Calculated properties

r²SCAN predicts that AgTl [Pm-3m] has a volume per atom of 23 Å³/atom.
r²SCAN, from the optical spectrum gives FeB-type YNi a free-carrier plasma frequency ωp of 3.54 eV.